{"formula": "HgCuSeBr", "sg": "Pmma, No. 51", "xc": "HSE06+D3", "magnetic moment per atom [μB per atom]": 0.00}
{"formula": "cadmium diarsenide", "sg": "I4_122, No. 98", "case": "elements: metals", "xc": "HSE06", "lowest energy change on exchanging the positions of two dissimilar atoms [eV]": 2.43}
{"formula": "Bi2PtSr3", "sg": "Pnma, No. 62", "xc": "r²SCAN+rVV10", "magnetic moment per atom [μB per atom]": 0.00}
{"formula": "Zr6Ba2N9", "sg": "P-1, No. 2", "xc": "r2SCAN", "bulk modulus [GPa]": 150}
{"formula": "WK3AsSe3", "sg": "Pnma, No. 62", "xc": "r2SCAN", "ρ [g/cm^3]": 3.94, "signed distance to the hull of all other phases (positive above) [meV per atom]": 21, "cohesive energy [eV atom⁻¹]": 3.55}
{"formula": "In2PdY(010) surface", "sg": "Cmcm, No. 63", "xc": "r2SCAN", "remark": "on (010), nearest to In and Y", "r2SCAN final-state (FS) energy of CH4 split into neighbouring adsorbates [eV]": 0.59}
{"formula": "IrPt5Cu4Te11I4", "sg": "C2/m, No. 12", "xc": "r²SCAN+rVV10", "shear elastic modulus [GPa]": 18, "modulus of elasticity in tension [GPa]": 47}
{"formula": "LiAgZn2Si2O8H2", "sg": "P1, No. 1", "xc": "r²SCAN+D4", "magnetic moment per atom [μB per atom]": 0.00}
{"formula": "Al3Ga2LiO8(110) surface", "sg": "P4_332, No. 212", "xc": "r2SCAN", "E_surf [J/m^2]": 1.82}
{"formula": "BiLa3Se3", "sg": "R3c, No. 161", "xc": "r²SCAN+rVV10", "magnetic moment per atom [μB per atom]": 0.00}
{"formula": "NbTa3Si2(110) surface", "sg": "Fmm2, No. 42", "xc": "r2SCAN", "E_surf [J/m^2]": 2.61}
{"formula": "Si5C5H2", "sg": "P-3m1", "xc": "r²SCAN+rVV10", "ρ [g/cm^3]": 2.74, "signed distance to the hull of all other phases (positive above) [meV per atom]": 27, "cohesive energy [eV atom⁻¹]": 5.88}
{"formula": "B2AsP(10-12) surface", "sg": "P3m1, No. 156", "xc": "r2SCAN", "remark": "may be polar", "E_surf [J/m^2]": 1.88}
{"formula": "wurtzite aluminium antimonide", "case": "hydrogen at an interstitial site (H(i))", "xc": "the study of a defect in HSE06 (with r²SCAN's lattice and size correction)", "donor level below the CBM (HSE06) [eV]": 1.01, "HSE06 acceptor ionisation energy of the defect, measured from the top of the valence band [eV]": 0.60, "deepest defect energy level above the VBM or below the CBM, whichever is closer (DFT-HSE06) [eV]": 0.60, "HSE06 formation energy of H_i⁺ at the VBM (H2 gas reference) [eV]": 1.45}
{"formula": "Al2Ag6Zr", "sg": "I4/mmm, No. 139", "xc": "PBEsol", "enthalpy of formation [eV atom⁻¹]": -0.14}
{"formula": "LiBC", "sg": "P63/mmc", "xc": "r²SCAN+rVV10", "shear elastic modulus [GPa]": 142, "modulus of elasticity in tension [GPa]": 328}